Calculated properties

| Compound | Symmetry | Method | Calculated band gap [eV] |
|---|---|---|---|
| zirconium silicon telluride | P4/nmm, No. 129 | GGA-PBE | 0.0 |